Computed values

Calculations on a C atom (bonded to 2 H, N and C; one of 4 alike) of intact adsorbed Hf(NEtMe)4 on clean cubic TaN(100) in a distorted geometry (θ = 0.65 nm⁻²) with r²SCAN ΔSCF on r²SCAN+rVV10 geometries (remark: not checked against measurements; the thin slab distorts; the surface is metastable, as it has a lower form; the slab is probably too thin, so it may be 0.4 eV off; the hole is probably overscreened in this small cell) yield a core-level C 1s binding-energy shift (relative to C bonded to 2 H, N and C in gaseous Hf(NEtMe)4, after adding the adsorbate-free surface's work function) of -0.92 eV and a final-state (screening) part of the C 1s shift (relative to C bonded to 2 H, N and C in gaseous Hf(NEtMe)4, after adding the adsorbate-free surface's work function) of -1.95 eV.
Calculations on a C atom (in C6H16HfN2; bonded to 3 H and C; 0.6 Å below the adsorbate-free surface's top heavy atom) of the adsorbed product of the step O-H* + O-Hf(NEtMe)3* → (O)2Hf(NEtMe)2* + HNEtMe (earlier: Hf(NEtMe)4 binds at O-H and loses NEtMe as HNEtMe) on amorphous InGaZnO4 surface at a coverage of 6.9 OH per nm² (θ = 0.86 nm⁻²) with HSE06 ΔSCF on r²SCAN+rVV10 geometries (remark: not checked against measurements; one small patch, and a learned potential made the glass; the surface is metastable, as it has a lower form; the product may have lower forms) yield a C 1s core-level shift vs. C bound to 3 H and another C in gas-phase TEMAH of -0.45 eV.
With r²SCAN ΔSCF on r²SCAN+rVV10 geometries, we obtain for a C atom (in C6H17HfN3; bonded to 2 H and N, and to N of the surface) of reacted Hf(NMe2)4 (split into C6H17HfN3 (on N and Si), H (on N) and C2H6N (on Si)) on pristine (10-10) facet of β-phase Si3N4 (θ = 0.76 nm⁻²) (remark: not checked against measurements; other products may be lower) a C 1s core-level shift (CLS) vs. C bonded to 3 H and N in gas-phase TDMAH, averaged over 8 such atoms of 1.42 eV, an initial-state effect on the C 1s CLBE shift, referenced to C bonded to 3 H and N in Hf(NMe2)4 vapor, mean over 8 such atoms of 2.94 eV and a C 1s core-level shift, final-state (screening) term, referenced to the average over 8 C bound to 3 H and N in gaseous TDMAH of -1.52 eV.
Calculations on a C atom (in C4H10Al; bonded to 3 H and C; one of 2 alike) of reacted AlEt3 (split into C4H10AlF (with F from the slab, on F) and C2H5 (on Si)) on dimerized Si(100) (2×1) with a monolayer of F, one on each dimer atom (θ = 0.85 nm⁻²) with r²SCAN ΔSCF on r²SCAN+rVV10 geometries (remark: not checked against measurements; other products may be lower) yield a C 1s core-level shift with respect to C bound to 3 H and one C in gas-phase triethylaluminum of -0.27 eV, an initial-state part of the C 1s binding-energy shift relative to C bonded to 3 H and C in gas-phase AlEt3 of 0.88 eV and a final-state relaxation contribution to the C 1s core-level binding-energy shift vs. gaseous AlEt3 (C bonded to 3 H and C) of -1.15 eV.
With RPBE ΔSCF on r²SCAN+rVV10 geometries, we obtain for a C atom (bonded to 2 H and 2 F) of intact adsorbed CH2F2 on pristine TiN(100) (θ = 0.86 nm⁻²) (remark: not checked against measurements; the hole is probably overscreened in this small cell) a vacuum-referenced C 1s binding-energy shift (work function of the adsorbate-free surface added) vs. gas-phase CH2F2 (C bonded to 2 H and 2 F) of -2.94 eV.
Calculations on a C atom (bonded to 2 H, C and Zn) of intact adsorbed ZnEt2 on am-HfO2 with a surface F concentration of 6.7 at./nm² (θ = 0.84 nm⁻²) with HSE06 ΔSCF on r²SCAN+rVV10 geometries (remark: not checked against measurements; one small patch, and a learned potential made the glass; the surface is metastable, as it has a lower form; a bond of the surface opens) yield a carbon 1s core-level binding energy shift relative to C with 2 H, C and Zn neighbours in gaseous diethylzinc of -0.26 eV.
Calculations on a C atom (bonded to 3 H and N; one of 4 alike) of intact adsorbed SiH2(NMe2)2 on 0.25 ML O(fcc)/Ir(111)-(2×2) (θ = 0.98 nm⁻²) with r²SCAN ΔSCF on r²SCAN+rVV10 geometries (remark: not checked against measurements; at best metastable, as a reacted form is lower) yield a core-level C 1s binding-energy shift (relative to C bonded to 3 H and N in gaseous SiH2(NMe2)2, after adding the adsorbate-free surface's work function) of -0.28 eV, an initial-state part of the C 1s shift (relative to C bonded to 3 H and N in gaseous SiH2(NMe2)2, after adding the adsorbate-free surface's work function) of 1.46 eV and a final-state (screening) part of the C 1s shift (relative to C bonded to 3 H and N in gaseous SiH2(NMe2)2, after adding the adsorbate-free surface's work function) of -1.74 eV.
Calculations on a C atom (bonded to 1 H at 1.09 Å and 3 Si at 1.98 to 2.02 Å; 4.5 Å from the defect's centre; 0.5 Å into the amorphous SiO2 from the interface at the Si face (0001) of 4H-SiC) at an O vacancy with added 2 H (charge 0; 1.3 Å into the amorphous SiO2 from the interface at the Si face (0001) of 4H-SiC) in a stack of nitrided SiO2 film on the polar 4H-SiC surfaces with r²SCAN ΔSCF on HSE06 geometries (remark: atoms' shifts narrowly missed their lab check; one small model of the interface) yield a defect-induced shift in the C 1s binding energy of the same atom of 0.01 eV.
With RPBE ΔSCF on r²SCAN+rVV10 geometries, we obtain for a C atom (bonded to H and 2 C, and to Si of the surface) of intact adsorbed CoCp2 on clean NiSi(010) surface (indexed in Pnma with b as the shortest axis) (θ = 0.89 nm⁻²) (remark: not checked against measurements; the thin slab distorts; the surface is metastable, as it has a lower form; partly dissociated, with a bond stretched by over 18%; a bond of the surface opens) a C 1s BE shift from C with 4 bonded H neighbors in CH4 vapor (WF of the adsorbate-free surface added) of -2.01 eV.
With PBEsol ΔSCF on r²SCAN+rVV10 geometries, we obtain for a C atom (in C4H9O; bonded to O and 3 C) of the adsorbed product of the step OH* + tBuOH → OtBu* + H2O on hydroxyl-covered wurtzite-type ZnO(0001) bearing 5.6 bridge-bonded OH groups per square nanometer (θ = 0.92 nm⁻²) (remark: not checked against measurements; the slab has an unscreened polarization field; the product may have lower forms) a core-level C 1s binding-energy shift (relative to C bonded to O and 3 C in gaseous tBuOH) of -2.29 eV.
Calculations on a C atom (bonded to H, 2 C and Hf; one of 8 alike) of intact adsorbed Hf(MeCp)2Me(OMe) on dehydrated amorphous SiO2 with strained, exposed Si sites and 1.4 free OH/nm² (θ = 0.69 nm⁻²) with PBEsol ΔSCF on r²SCAN+rVV10 geometries (remark: not checked against measurements; one small patch, and a learned potential made the glass; the surface is metastable, as it has a lower form) yield a core-level C 1s binding-energy shift (relative to C bonded to H, 2 C and Hf in gaseous Hf(MeCp)2Me(OMe), a mean over 8 such atoms) of -0.11 eV.
Calculations on a C atom (in C6H6N; bonded to H and 2 C; one of 5 alike) of the adsorbed product of the step OH* + aniline → NHPh* + H2O on anatase TiO2(001) hydroxylated to 4.7 terminal OH groups/nm² (θ = 0.78 nm⁻²) with r²SCAN ΔSCF on r²SCAN+rVV10 geometries (remark: not checked against measurements; the real surface's full reconstruction is left out; the product may have lower forms) yield a core-level C 1s binding-energy shift (relative to C bonded to H and 2 C in gaseous aniline, C-C 1.39 to 1.40 Å) of -0.61 eV, an initial-state part of the C 1s shift (relative to C bonded to H and 2 C in gaseous aniline, C-C 1.39 to 1.40 Å) of 0.78 eV and a final-state (screening) part of the C 1s shift (relative to C bonded to H and 2 C in gaseous aniline, C-C 1.39 to 1.40 Å) of -1.39 eV.
Calculations on a C atom (bonded to O and Co) of intact adsorbed CoCp(CO)2 on pristine AlN(10-10) (θ = 1.08 nm⁻²) with HSE06 ΔSCF on r²SCAN+rVV10 geometries (remark: not checked against measurements; less sure, as electrons probably drifted into a level that the hole pulls down) yield a core-level C 1s binding-energy shift (relative to C bonded to O and Co in gaseous CoCp(CO)2) of -0.89 eV.
With PBEsol ΔSCF on r²SCAN+rVV10 geometries, we obtain for a C atom (in C5H7O2; bonded to O and 2 C; one of 2 alike) of reacted acetylacetone (enol) (split into C5H7O2 (on Sn) and H (on O)) on SnO2(110) (rutile, clean surface) (θ = 0.78 nm⁻²) (remark: not checked against measurements; other products may be lower; less sure, as electrons probably drifted into a level that the hole pulls down) a ΔBE of C 1s with respect to C bonded to O and 2 C in isolated acetylacetone (C-O 1.25 Å, C-C 1.43 to 1.50 Å) of -0.14 eV.
With PBEsol ΔSCF on r²SCAN+rVV10 geometries, we obtain for a C atom (in C5H4; bonded to 2 C, and to 3 Ru of the surface) of the adsorbed product of the step C5H5* → C5H4* + H* (earlier: Cp is adsorbed alone) on pristine ruthenium (0001) substrate (θ = 0.99 nm⁻²) (remark: not checked against measurements; the product may have lower forms) a core-level C 1s binding-energy shift (relative to C bonded to H and 2 C in gaseous CpH, C-C 1.35 to 1.46 Å, after adding the adsorbate-free surface's work function) of -1.25 eV.
Calculations on a C atom (in C6H6N; bonded to H and 2 C; one of 5 alike) of the adsorbed product of the step OH* + aniline → NHPh* + H2O on hydroxylated (111) surface of MgO with a bridging OH coverage of 13.1 nm⁻² (θ = 1.09 nm⁻²) with HSE06 ΔSCF on r²SCAN+rVV10 geometries (remark: not checked against measurements; the product may have lower forms) yield a core-level C 1s binding-energy shift (relative to C bonded to H and 2 C in gaseous aniline, C-C 1.39 to 1.40 Å) of -2.82 eV.
With r²SCAN ΔSCF on r²SCAN+rVV10 geometries, we obtain for a C atom (in CHO2; bonded to H and 2 O) of reacted HCOOH (split into CHO2 (on Ga) and H (on O)) on hydroxylated β-Ga2O3(010) surface with 5.8 terminal and 5.8 bridging OH groups per nm² (θ = 0.73 nm⁻²) (remark: not checked against measurements; other products may be lower; less sure, as electrons probably drifted into a level that the hole pulls down) a C 1s binding energy shift vs. gaseous HCOOH (reference C bonded to H and 2 O) of -1.95 eV and a final-state (screening) contribution to the C 1s binding-energy shift relative to C bonded to H and 2 O in gaseous HCOOH of -1.86 eV.
With r²SCAN ΔSCF on r²SCAN+rVV10 geometries, we obtain for a C atom (in C2H6N; bonded to 3 H and N; one of 2 alike) of reacted Sn(NMe2)4 (split into C6H18N3Sn (on Al) and C2H6N (on Al)) on pristine aluminum (111) substrate (θ = 0.91 nm⁻²) (remark: not checked against measurements; other products may be lower) a C 1s BE shift vs. C bonded to 3 H and N in Sn(NMe2)4(g) (WF of adsorbate-free surface added) of -1.46 eV, a ΔE_B(C 1s), initial-state part (vs. C bound to 3 H and N in gas-phase Sn(NMe2)4, adsorbate-free surface WF added) of 0.45 eV and a final-state (screening) part of the C 1s shift (relative to C bonded to 3 H and N in gaseous Sn(NMe2)4, after adding the adsorbate-free surface's work function) of -1.91 eV.
Calculations on a C atom (in C3H7AlO; bonded to H, O and 2 C) of the adsorbed product of the step O-H* + O-AlMe(OiPr)* → (O)2Al(OiPr)* + CH4 (earlier: AlMe2(OiPr) monomer binds at O-H and loses Me as CH4) on hydroxylated α-Al2O3(0001), with 15.3 bridging OH per nm² (coverage 0.73 per nm²) with r²SCAN ΔSCF on r²SCAN+rVV10 geometries (remark: not checked against measurements; the product may have lower forms) yield a shift in carbon 1s binding energy from that of carbon bonded to H, O and 2 C in an isolated AlMe2(OiPr) molecule of -1.67 eV and an initial-state part of the C 1s shift (relative to C bonded to H, O and 2 C in gaseous AlMe2(OiPr)) of -1.02 eV.
With r²SCAN ΔSCF, we obtain for C on O's site next to Ga on Zr's site in monoclinic ZrO2 (space group P21/c) (charge -3, on the O site with 4 Zr at 2.15 to 2.27 Å, atom: C with 1 Ga at 1.95 Å and 3 Zr at 2.18 to 2.21 Å, part of the defect) (remark: such values missed their lab check; less sure, as charge may have moved towards the hole) a ΔE_B(C 1s) relative to C_i (q = +4) of -11.79 eV and a final-state component of the C 1s CLS (vs. C_i with q = +4) of -1.67 eV.
Calculations on a C atom (bonded to H, C and N; the lower in binding energy of 2 such) of gaseous imidazole (in the isolated-molecule limit) with CCSD(T) with a fixed core hole on r²SCAN+rVV10 geometries yield a C 1s XPS peak shift in binding energy, referenced to C with 4 bonded H neighbours in CH4 vapour of -0.01 eV.
With r²SCAN ΔSCF, we obtain for Al_Si–C_i in 4H-SiC (space group P63mc) (4H polytype, charge -1, on the Si site with 4 C at 1.88 to 1.89 Å and the C site with 4 Si at 1.88 to 1.90 Å, atom: C with 1 C at 1.34 Å, 2 Si at 1.78 to 1.87 Å and 1 Al at 2.12 Å, part of the defect) (remark: such values missed their lab check) a C 1s BE shift referenced to the mean over C sites in the pristine host of -0.55 eV, an initial-state contribution to the C 1s core-level shift relative to the average over C sites in the perfect crystal of -0.40 eV and a final-state term of the C 1s CLS (referenced to the mean of all C sites in the defect-free bulk) of -0.15 eV.
Calculations on a C atom (bonded to 3 H and C; one of 3 alike) of intact adsorbed (2,4-dimethylpentadienyl)(ethylcyclopentadienyl)ruthenium on bare W(110) (coverage 0.88 per nm²) with RPBE ΔSCF on r²SCAN+rVV10 geometries (remark: not checked against measurements; partly dissociated, with a bond stretched by over 18%) yield a core-level C 1s binding-energy shift (relative to C bonded to 3 H and C in gaseous Ru(EtCp)(dmpd), C-C 1.50 Å, after adding the adsorbate-free surface's work function) of -0.51 eV.
Calculations on a C atom (in C2H5; bonded to 2 H and C, and to 3 Co of the surface) of the adsorbed product of the step ZnEt2 → ZnEt* + Et* on pristine cobalt (0001) substrate (θ = 1.19 nm⁻²) with PBEsol ΔSCF on r²SCAN+rVV10 geometries (remark: not checked against measurements; the product may have lower forms) yield a C 1s core-level shift vs. C bonded to 3 H and C in gaseous DEZ (adsorbate-free surface work function added) of -1.04 eV.